Calculated properties

ordered GaAs0.8Sb0.2 (Cm), neutral As vacancy (VAs) (site 4 of 4), calculated in a cell of 30 atoms; PBEsol+D3; calculated gap between filled and empty levels 0.000 eV
HfSi2N4 (Imma), Sb substituting for Si (4-fold site), 12.5% Sb; DFT (LDA); calculated gap between filled and empty levels 0.000 eV
ordered AlAs0.25P0.75 (P-43m), neutral As-on-P antisite defect (AsP), calculated in a cell of 32 atoms; HSE06@PBE; calculated gap between filled and empty levels 1.958 eV
SnSSe (P3m1), As substitutional on S (AsS) (site 2 of 2), 1 out of 8; hybrid DFT (HSE06) (remark: doubtful: the step to a band edge, which was taken from another method's bands, may not hold here); calculated gap between filled and empty levels 0.090 eV
HfSSe, neutral Se vacancy in a sheet, 36-atom cell; hybrid DFT (HSE06) (remark: doubtful: the step to a band edge, which was taken from another method's bands, may not hold here); calculated gap between filled and empty levels 0.154 eV
2H-molybdenum(IV) sulfide, neutral Mo interstitial (Mo_i), calculated in a cell of 24 atoms; hybrid DFT (HSE06); calculated gap between filled and empty levels 0.000 eV
Sn2GeSeTe2 (P3m1), In substitutional on Sn (InSn) (6-fold site), 1 out of 8; DFT-PBE; calculated gap between filled and empty levels 0.000 eV
In3GaTe2Se2 (P3m1), Si substitutional on In (SiIn) (next to 1 In and 3 Se), 1 out of 12; PBE+D3(BJ); calculated gap between filled and empty levels 0.000 eV